Computed values

crystal	symmetry	case	theory	remark	relative energy taking the R3 atomic ordering with 25% unlike-species pairs as zero [meV per atom]
Al2 Ga1 In1 O6	R3, #146	ordered R3 structure with 88% unlike-atom pairs	MS2	doubtful: it includes the strain energy of another functional's geometry	13.32
Ge1 Mg2 O6 Si1	R3, #146	ordered R3 structure with 100% unlike-atom pairs	PBEsol	doubtful: it includes the strain energy of another functional's geometry	82.65